When amorphous indium silicon aluminum gallium oxide (In0.54Si0.2Al0.16Ga0.1O1.6) is calculated with r2SCAN+rVV10 (remark: a learned potential made the glass), the volumetric mass density is 5.237 g/cm³, the E-modulus is 98.4 GPa, the avg. CN of cations is 5.00, the avg. bond length is 1.995 Å and the formation energy is -2.28 eV atom⁻¹.
When amorphous aluminum titanium oxide (Al0.59Ti0.41O1.705) is calculated with r2SCAN+rVV10 (remark: a learned potential made the glass), the volumetric mass density is 3.511 g/cm³, the E-modulus is 138 GPa, the avg. CN of cations is 5.01, the avg. bond length is 1.876 Å and the formation energy is -3.24 eV atom⁻¹.
We ran r2SCAN+rVV10 on amorphous aluminum magnesium oxide (Al0.87Mg0.13O1.435) (remark: a learned potential made the glass) and found that its volumetric mass density is 3.100 g/cm³, its E-modulus is 152 GPa, its avg. CN of cations is 4.58, its avg. bond length is 1.838 Å and its formation energy is -3.19 eV atom⁻¹.
We ran r2SCAN+rVV10 on amorphous zinc aluminum tin gallium oxide (Zn0.55Al0.23Sn0.15Ga0.07O1.3) (remark: a learned potential made the glass) and found that its volumetric mass density is 5.199 g/cm³, its E-modulus is 112 GPa, its avg. CN of cations is 4.57, its avg. bond length is 1.957 Å and its formation energy is -2.04 eV atom⁻¹.
We ran r2SCAN+rVV10 on a-As-Se-Te-S (33 at.% Se, 17 at.% Te and 5 at.% S, balance As) (remark: a learned potential made the glass) and found that its volumetric mass density is 4.612 g/cm³, its E-modulus is 15.8 GPa, its average coordination number is 2.46, its avg. bond length is 2.484 Å and its formation energy is 0.0172 eV atom⁻¹.
We ran r2SCAN+rVV10 on amorphous tin silicon zinc oxide (Sn0.64Si0.21Zn0.15O1.85) (remark: a learned potential made the glass) and found that its volumetric mass density is 5.522 g/cm³, its E-modulus is 107 GPa, its avg. CN of cations is 5.20, its avg. bond length is 1.984 Å and its formation energy is -1.96 eV atom⁻¹.
When a-Se-Sb-S (37 at.% Sb and 16 at.% S, balance Se) is calculated with r2SCAN+rVV10 (remark: a learned potential made the glass), the volumetric mass density is 4.938 g/cm³, the E-modulus is 20.3 GPa, the avg. bond length is 2.594 Å and the formation energy is -0.167 eV atom⁻¹.
When amorphous tantalum hafnium zirconium oxide (Ta0.78Hf0.13Zr0.09O2.39) is calculated with r2SCAN+rVV10 (remark: a learned potential made the glass), the volumetric mass density is 7.808 g/cm³, the E-modulus is 111 GPa, the avg. CN of cations is 5.97, the avg. bond length is 2.006 Å and the formation energy is -3.16 eV atom⁻¹.
When amorphous lanthanum silicon aluminum oxide (La0.45Si0.35Al0.2O1.675) is calculated with r2SCAN+rVV10 (remark: a learned potential made the glass), the volumetric mass density is 4.564 g/cm³, the E-modulus is 77.0 GPa, the avg. CN of cations is 5.50, the avg. bond length is 2.186 Å and the formation energy is -3.43 eV atom⁻¹.
We ran r²SCAN on amorphous Ni48Fe25B20Ga7 (remark: a learned potential made the glass) and found that its volumetric mass density is 8.005 g/cm³, its average coordination number is 11.9, its avg. bond length is 2.425 Å and its formation energy is -0.0860 eV atom⁻¹.
We ran r2SCAN+rVV10 on amorphous tantalum silicon aluminum oxide (Ta0.71Si0.24Al0.05O2.33) (remark: a learned potential made the glass) and found that its volumetric mass density is 5.953 g/cm³, its E-modulus is 77.0 GPa, its avg. CN of cations is 5.08, its avg. bond length is 1.876 Å and its formation energy is -3.00 eV atom⁻¹.
We ran a learned potential on a-Se-As-Sb (24 at.% As and 11.5 at.% Sb, balance Se) and found that its volumetric mass density is 4.548 g/cm³, its number density (ρ_N) is 33.03 atoms/nm³ and its average coordination number is 2.419.
We ran r2SCAN+rVV10 on a-Te-Ge-S (22 at.% Ge and 9 at.% S, balance Te) (remark: a learned potential made the glass) and found that its volumetric mass density is 5.202 g/cm³, its E-modulus is 20.2 GPa, its average coordination number is 2.54, its avg. bond length is 2.647 Å and its formation energy is 0.0289 eV atom⁻¹.
When amorphous Ta-Ni alloy (22 at.% Ni, balance Ta) is calculated with r²SCAN (remark: a learned potential made the glass), the volumetric mass density is 15.26 g/cm³, the average coordination number is 12.6, the avg. bond length is 2.892 Å and the formation energy is 0.0378 eV atom⁻¹.
We ran r2SCAN+rVV10 on amorphous hafnium silicon aluminum oxide (Hf0.59Si0.3Al0.11O1.945) (remark: a learned potential made the glass) and found that its volumetric mass density is 6.436 g/cm³, its E-modulus is 107 GPa, its avg. CN of cations is 5.31, its avg. bond length is 1.962 Å and its formation energy is -3.39 eV atom⁻¹.
When amorphous Fe-W-B alloy (15 at.% W and 14 at.% B, balance Fe) is calculated with r²SCAN (remark: a learned potential made the glass), the volumetric mass density is 9.820 g/cm³, the average coordination number is 12.3, the avg. bond length is 2.551 Å and the formation energy is 0.158 eV atom⁻¹.
When amorphous Zr52Ba33Hf15 oxide is calculated with r2SCAN+rVV10 (remark: a learned potential made the glass), the volumetric mass density is 5.852 g/cm³, the E-modulus is 87.5 GPa, the avg. CN of cations is 6.46, the avg. bond length is 2.366 Å and the formation energy is -3.55 eV atom⁻¹.
When amorphous Hf oxynitride with 40% N is calculated with r2SCAN+rVV10 (remark: a learned potential made the glass), the volumetric mass density is 10.14 g/cm³, the E-modulus is 171 GPa, the avg. CN of cations is 6.07, the avg. bond length is 2.136 Å and the formation energy is -2.89 eV atom⁻¹.
When amorphous Ti-W-B alloy (23 at.% W and 14 at.% B, balance Ti) is calculated with r²SCAN (remark: a learned potential made the glass), the volumetric mass density is 8.021 g/cm³, the average coordination number is 12.1, the avg. bond length is 2.790 Å and the formation energy is -0.00951 eV atom⁻¹.
When amorphous Al70Si30 oxide is calculated with r2SCAN+rVV10 (remark: a learned potential made the glass), the volumetric mass density is 2.934 g/cm³, the E-modulus is 117 GPa, the avg. CN of cations is 4.43, the avg. bond length is 1.761 Å and the formation energy is -3.11 eV atom⁻¹.
We ran r2SCAN+rVV10 on amorphous Si59B41 oxynitride with 52% N (remark: a learned potential made the glass) and found that its volumetric mass density is 2.398 g/cm³, its E-modulus is 119 GPa, its avg. CN of cations is 3.54, its avg. bond length is 1.602 Å and its formation energy is -1.77 eV atom⁻¹.
We ran r2SCAN+rVV10 on a-Te-Sb (46 at.% Sb, balance Te) (remark: a learned potential made the glass) and found that its volumetric mass density is 5.893 g/cm³, its E-modulus is 20.4 GPa, its average coordination number is 2.75, its avg. bond length is 2.906 Å and its formation energy is 0.0166 eV atom⁻¹.
When a-W-N-Al (21 at.% N and 5 at.% Al, balance W) is calculated with r²SCAN (remark: a learned potential made the glass), the volumetric mass density is 16.19 g/cm³ and the formation energy is 0.170 eV atom⁻¹.
When a-Se-Ge-Si-Te (30 at.% Ge, 20 at.% Si and 19 at.% Te, balance Se) is calculated with a learned potential, the volumetric mass density is 4.216 g/cm³, the number density (ρ_N) is 33.35 atoms/nm³ and the average coordination number is 3.022.